{"formula": "InAs (F-43m) with Mg on 6.25% of the In sites (1.1×10²¹ cm⁻³)", "case": "periodic array of neutral dopants, at the undoped r2SCAN+rVV10 lattice, no spin-orbit coupling", "xc": "TASK on r2SCAN geometries", "remark": "not checked against measurements", "E_VBM − E_F of the pure host at equal hole concentration with a homogeneous compensating background charge [eV]": 0.290}
{"formula": "4H-SiC:Al (P63mc, [Al] = 1.0×10²¹ cm⁻³, 2.08% of Si sites)", "case": "periodic array of neutral dopants, site beside 4 C (hexagonal), at the undoped r2SCAN lattice, site symmetry 3m, no spin-orbit coupling", "xc": "TASK on r2SCAN geometries", "remark": "not checked against measurements; another form is close in energy, and other methods may prefer it", "Fermi level position below the valence band maximum [eV]": 0.151, "Fermi level position below the conduction band minimum [eV]": 3.101}
{"formula": "heavily boron-doped 3C-SiC (F-43m, doping concentration 1.5×10²¹ cm⁻³, 3.12% C-site substitution)", "case": "periodic array of neutral dopants, at the undoped r2SCAN lattice, no spin-orbit coupling", "xc": "DFT-r2SCAN", "remark": "not checked against measurements", "E_VBM − E_F of the pure host at equal hole concentration with a homogeneous compensating background charge [eV]": 0.158}
{"formula": "Si3Ge (P-4m2) with B on 6.25% of the Ge sites (7.5×10²⁰ cm⁻³)", "case": "ordered alloy, periodic array of neutral dopants, at the undoped r2SCAN lattice, no spin-orbit coupling", "xc": "HSE06 on r2SCAN geometries", "remark": "not checked against measurements", "E_VBM − E_F of the pure host at equal hole concentration with a homogeneous compensating background charge [eV]": 0.295}